Calculated properties

ωB97X-D3(BJ) gives the product complex of the gas-phase reaction Al(CH3CH(CH3)O)(CH3)2 + SiH3OH → Al(OSiH3)(CH3)2 + CH3CH(CH3)OH (singlet; second reactant: a molecular model of a lone silanol, in its smallest model; surface modeled: silica) an entropy at 298 K and 1 bar relative to the separated reactants of -169.2 J/(mol K) and a total Hirshfeld charge on the first reactant's atoms of 0.15 e.

B2GP-PLYP-D3(BJ)//ωB97X-D3(BJ) gives the gas-phase dissociative ionization e⁻ + TiCl3(NCO) → TiCl3⁺ + NCO + 2 e⁻ (remark: not checked against measurements) a thermochemical threshold energy at 0 K of 13.06 eV.

transition-state theory on HSE06-D3(BJ)//r2SCAN+rVV10 predicts that the reaction [C5H7O2]* + MoO2Cl2 → Cl* + [C5H7O2]MoO2Cl* at a full inhibitor layer of acetylacetone (enol) (bound by Hacac + OH* → C5H7O2* + H2O; 3.6 per nm²), less one molecule per cell, on amorphous Al2O3 with 7.2 OH per nm² (1.11 nm² cell, gas at 10 Pa) (remark: not checked against measurements; a surface atom is drawn up, over an unknown barrier; from a constrained structure, not a true saddle; one patch of a glass that a learned potential made; the product can fall back, so it assumes a further step that takes 1 s; the slab has a lower form; the top may be a constrained point on the way into the layer; with estimated vibrations) has a log10 of the net rate per site in s⁻¹, ignoring competing reactions (250 °C) of -11.7, a log10 of the net rate per site in s⁻¹, ignoring competing reactions (400 °C) of -12.1 and a log10 of the net rate per site in s⁻¹, ignoring competing reactions (550 °C) of -12.3.

PW6B95-D3(BJ)//ωB97X-D3(BJ) predicts that the reactant complex of the gas-phase reaction Ru(chd)(CO)2 + B(OH)(OSiH3)2 → RuH(OB(OSiH3)2)(chd)(CO)2 (singlet; second reactant: a molecular model of boron's hydroxyl; surface modeled: silica; chd: 1,3-cyclohexadiene) (remark: not checked against measurements) has an enthalpy at 298 K relative to the separated reactants of -55.0 kJ/mol.

HSE06 on r2SCAN geometries gives a Ga atom (bonded to 4 O; 3.64 Å from the defect) at an O vacancy holding two H (charge 0; as two H on metals; the missing O was bonded to 1 Ga and 3 Zn; nearest metals Zn at 2.0 Å, Zn at 2.1 Å, Ga at 2.6 Å, Zn at 2.8 Å and Zn at 3.3 Å) in amorphous In-Ga-Zn oxide (In:Ga:Zn = 1:3:6) (remark: such values missed their lab check; a learned potential made the glass) a quadrupole coupling C_Q of ⁷¹Ga of -24.5 MHz.

r2SCAN gives an interstitial Li solute atom in hydrogen-containing amorphous silicon nitride (SiN:H, 20% H) (charge 0, mean over cells) (remark: the glass is a bond-switching model; charge or spin leaves the guest in some cells; the guest binds to a flaw of the glass in some cells) a Bader charge of Li (at the start of migration) of 0.91 e, a net spin moment (at the start of migration) of 1 μB, a distance from Li to its nearest atom (at the start of migration) of 2.01 Å and a strain energy of the glass (at the start of migration) of 2.34 eV.

r2SCAN+rVV10 on rev-vdW-DF2 geometries gives an ordered monolayer of the phosphonic acid C6H7O3P (R-PO(OH)2 → RPO3H* + ½ H2, R = phenyl) on pristine (0001) facet of Ru (4.54 molecules per nm², 2 per cell) (remark: this kind of calculation missed its lab check; such changes were mostly too negative) a change in work function on coating of -2.78 eV.

detailed balance with unit sticking on rev-vdW-DF2 gives Co(acac)2 adsorbed on Co/Si-terminated CoSi2(110) (acac: acetylacetonate) (remark: this method missed its lab check on binding energies) a log10 of the desorption rate constant in s⁻¹ (200 °C) of -11.6, a log10 of the desorption rate constant in s⁻¹ (300 °C) of -6.0 and a log10 of the desorption rate constant in s⁻¹ (400 °C) of -2.0.

r2SCAN+rVV10//rev-vdW-DF2 gives Zn(iPr-amd) adsorbed on Cu(111) (iPr-amd: N,N'-diisopropylacetamidinate) (remark: the same calculation in rev-vdW-DF2 missed its lab check) a formation energy (against Zn(s), CH4(g), NH3(g) and H2(g)) of 6.32 eV.

r2SCAN predicts that an O atom (of a hydroxyl; neighbours Ga at 1.85 Å (which has 4 O), Zn at 2.01 Å (5 O); H at 0.966 Å; 0.97 Å from the defect) at interstitial H (charge +1; as a hydroxyl; nearest metals Ga at 2.5 Å, Zn at 2.6 Å, Ga at 2.8 Å, Ga at 3.4 Å and Zn at 3.5 Å) in amorphous gallium zinc oxide with an atomic Ga:Zn ratio of 5:1 (remark: not checked against measurements; a learned potential made the glass; includes a lasting rearrangement of the glass; without the cell's charged background, about 0.2 eV higher per unit of positive charge; with the core hole its sign may differ) has an initial-state O 1s binding-energy shift (relative to its element's mean in the defect-free film) of 0.50 eV and an initial-state O 1s binding-energy shift (relative to the same atom without the defect) of 1.01 eV.

scalar-relativistic PBE0 predicts that the Cl–Ar pair (neutral atoms, isolated) (lowest electronic state found, classical scattering by the repulsive part of the potential, by centre-of-mass energy) (remark: not checked against measurements) has a momentum-transfer cross section (at 100 eV) of 3.43 Å², a momentum-transfer cross section (at 300 eV) of 1.98 Å², a momentum-transfer cross section (at 1000 eV) of 0.860 Å² and a momentum-transfer cross section (at 3000 eV) of 0.370 Å².

HISS predicts that Ge_In + H near the a-Al2O3/bixbyite-In2O3(001) interface (3.7 Å into the bixbyite In2O3 from interface 1) (remark: one site in one model; not checked against measurements) has a binding energy (positive if bound) relative to a free H atom (Fermi level at the VBM of bixbyite In2O3) of 5.33 eV, a binding energy (positive if bound) relative to a free H atom (Fermi level at mid-gap of bixbyite In2O3) of 3.56 eV and a binding energy (positive if bound) relative to a free H atom (Fermi level at the CBM of bixbyite In2O3) of 1.78 eV.

RPBE//rev-vdW-DF2 gives AlH2(acac) adsorbed on Al/Rh-terminated RhAl(110) (acac: acetylacetonate) (remark: the same calculation in rev-vdW-DF2 missed its lab check) an adsorption energy (negative if bound) of -2.30 eV and a formation energy (against Al(s), CH4(g), H2O(g) and H2(g)) of 2.88 eV.

harmonic transition-state theory on rev-vdW-DF2 predicts that the reaction COH* → OH* + C* on Si/Ti-terminated Ti5Si3(0001) (remark: this method missed its lab check on barriers; the program warned about an electronic state) has a log10 of the forward rate constant in s⁻¹ (200 °C) of 8.5, a log10 of the forward rate constant in s⁻¹ (300 °C) of 9.3, a log10 of the forward rate constant in s⁻¹ (400 °C) of 9.9 and a log10 of the backward rate constant in s⁻¹ (300 °C, per site at unit coverages) of -11.8.

r2SCAN+rVV10 gives wurtzite-structure ZnO containing 25 at.% lithium and 25 at.% scandium relative to total cations (stress-free, one quasi-random Zn24Li12Sc12O48 cell) an effective coordination number of Zn of 3.9, a mean bond length of Zn of 1.979 Å, an effective coordination number of Li of 3.6, a mean bond length of Li of 1.965 Å, an effective coordination number of Sc of 4.4 and a mean bond length of Sc of 2.025 Å.

harmonic transition-state theory on RPBE//rev-vdW-DF2 predicts that HCOOH(a) → HCOO(a) + H(a) on the Ir(111) facet has a log10 of the forward rate constant in s⁻¹ (200 °C) of 9.6, a log10 of the forward rate constant in s⁻¹ (300 °C) of 10.2, a log10 of the forward rate constant in s⁻¹ (400 °C) of 10.6, a log10 of the backward rate constant in s⁻¹ (300 °C, per site at unit coverages) of 6.5 and a log10 of the reaction probability per collision from the gas (300 °C) of -6.2.

r2SCAN+rVV10 predicts that the reaction MoO2(acac)2 → C10H13MoO6* + H* (by C-H scission; MoO2(acac)2 = bis(acetylacetonato)dioxomolybdenum) at a full inhibitor layer of aniline (bound by aniline → C6H6N* + ½ H2; 2.6 per nm²) on clean (110) surface of molybdenum (1.54 nm² cell) (remark: not checked against measurements; a product has no bond to the surface, and might desorb) has a reaction energy (from the separated reactants to the adsorbed products) of -1.06 eV.

r2SCAN+rVV10//rev-vdW-DF2 predicts that an adlayer of acac on Si-terminated MnP-type RhSi(011) (axes b < a < c) (1.58 nm² cell, acac: acetylacetonate) (remark: not checked against measurements) has a mean formation energy per adsorbate (0.6 per nm², against CH4(g), H2O(g) and H2(g)) of 4.18 eV, a mean formation energy per adsorbate (1.3 per nm², against CH4(g), H2O(g) and H2(g)) of 4.18 eV, a mean formation energy per adsorbate (1.9 per nm², against CH4(g), H2O(g) and H2(g)) of 4.22 eV, a mean formation energy per adsorbate (2.5 per nm², against CH4(g), H2O(g) and H2(g)) of 4.22 eV and a mean formation energy per adsorbate (3.2 per nm², against CH4(g), H2O(g) and H2(g)) of 4.51 eV.

ωB97M-V/SMD//B3LYP-D4 with 12 explicit outer waters gives the [SnF4(OH)2]²⁻ anion in water (octahedral, singlet) a total intrinsic atomic orbital charge on the outer waters of -0.45 e.

rev-vdW-DF2 predicts that cyclo[CH(SiH2)CHCHCHCH] adsorbed on Si-terminated NbSi2(10-12) (remark: this method missed its lab check) has a formation energy (against SiH4(g), CH4(g) and H2(g)) of 3.96 eV.

rev-vdW-DF2 predicts that the band of the twist of SiH2 bonded to two Si (one mode per cell) at the reacting site before the step H* + H* → H2(g) (with both atoms from the first of two neighbouring top atoms that aren't dimerised (SiH-H and GeH-H); each site atom also has an outer H) on (2×1) phase of H-covered Si(001) (2.4 nm² cell) (remark: not checked against measurements) has an infrared intensity (per cell, field normal to the surface) of 0.0 km/mol.

r2SCAN+rVV10 predicts that Cl-terminated Si0.5Ge0.5(100)-(2×1) (one Cl per dimer atom) after adsorption of 13.1 O atoms/nm² (1.23 nm² cell) (remark: a rebuilt layer, which a real surface needn't reach; one random arrangement of the alloy) has a mean Bader charge (added O bonded to 2 Si, with at least one of those over 0.6 Å above it) of -1.69 e and a mean O-Si bond length (added O bonded to 2 Si, with at least one of those over 0.6 Å above it) of 1.623 Å.

r2SCAN-D4//ωB97X-D3(BJ) predicts that O atom elimination from AsO(OH)2 upon gas-phase electron capture to leave the As(OH)2⁻ anion (remark: not checked against measurements) has a thermochemical threshold energy at 0 K of 3.13 eV.

r2SCAN predicts that Si migration by the vacancy mechanism in zinc-blende GaP in F-43m (path: the lowest for long-range travel, on Ga's site, paired with a vacancy of Ga, charge -2) (remark: not checked against measurements) has a migration barrier at a hydrostatic volume change of -1.5% of 2.528 eV, a migration barrier at a hydrostatic volume change of +1.5% of 2.557 eV, a migration barrier at +2% biaxial strain in the (001) plane in the most favourable orientation of 2.437 eV, a migration barrier at -1% strain under uniaxial stress along [110] in the most favourable orientation of 2.472 eV and a migration barrier at +1% strain under uniaxial stress along [110] in the most favourable orientation of 2.528 eV.